| Crystal | Space group | System | lab value | Method | Remark | Result |
|---|---|---|---|---|---|---|
| Hf1 N2 Ti1 Zr1 | R3m, #160 | - | - | HSE06 | - | volume 13.1 Å³/atom |
| Ag1 Al4 | R-3m, #166 | -1% uniaxial strain along [11-20] | - | HSE06 | - | volume 16.4 Å³/atom |
| cadmium germanium diphosphide chalcopyrite | - | -3% biaxial strain in the (110) plane, other dimensions held | unstrained CdGeP2 (I-42d): band gap = 1.8 eV (0 K) | HISS | - | calculated smallest valence-to-conduction band gap at the same k-point 1.982 eV; strain energy 25.80 meV/atom; average in-plane stress (σ_xx + σ_yy)/2 (tensile > 0) -6.623 GPa |
| As1 Li2 Na1 | R3m, #160 | - | - | TASK | - | electron band mass 0.26 mₑ |
| Ni1 Pt1 Ti1 Zn1 | I-4m2, #119 | -1.5% uniaxial strain along [100] | - | MGGAC | doubtful: the average over energy may be far from the value at the Fermi level itself, and can even change the other way | density of states within about 0.2 eV of the Fermi energy 0.492 states/eV per atom |
| Al1 Ba1 Ga1 O4 | Cc, #9 | - | - | r²SCAN+D4 | - | E_form -2.91 eV atom⁻¹ |
| Cd1 Mg1 O4 Zn2 | Cmmm, #65 | +0.75% shear strain between [010] and [001] | - | HSE06 | - | calculated smallest valence-to-conduction band gap at the same k-point 2.522 eV; strain energy 0.110 meV/atom; shearing stress 0.451 GPa |
| Al1 B2 Ga1 N4 | Cm, #8 | -2.4% biaxial strain in the (100) plane, other dimensions held | - | PBEsol | - | strain energy 21.34 meV/atom; average in-plane stress (σ_xx + σ_yy)/2 (tensile > 0) -17.49 GPa |
| Ge3 O8 Si1 | P-4, #81 | +2.4% biaxial strain in the (001) plane, other dimensions held | - | HSE06+BSE | - | binding energy E_bind of the lowest momentum-direct exciton 1.434 eV; E_opt (first bright exciton) 4.648 eV; refractive index at λ = 589 nm from the Bethe–Salpeter equation 1.649 |
| Ga1 Re1 | P213, #198 | - | - | HSE06 | - | calculated band-gap energy 0.00 eV |
| Ta2HfB6 | P6/mmm | - | - | SCAN | - | E_form -0.76 eV atom⁻¹ |
| La1 Sr4 | R-3m, #166 | - | - | PBEsol | - | bulk modulus B_0 16 GPa |
| Ca1 Ge1 I4 | C2/m, #12 | - | - | r²SCAN+rVV10 | - | electron band mass 0.38 mₑ |
| Au6 Nb2 Ta1 | R-3m, #166 | at 6 GPa | - | r²SCAN+SOC | - | density of states within about 0.2 eV of the Fermi energy 0.268 states/eV per atom |
| Ca1 Si1 Sr1 | P42/mmc, #131 | - | - | PBEsol | doubtful: the gap is so narrow that the bands may be crossed or inverted | calculated smallest valence-to-conduction band gap at the same k-point 0.056 eV |
| Cd1 Se1 Te3 Zn3 | Pmm2, #25 | - | - | r2SCAN | - | volume 28.5 Å³/atom |